ScHO2 [Cmc21, No. 36] by rev-vdW-DF2 -> energy difference ΔE with respect to the R-3m phase -49.96 meV atom⁻¹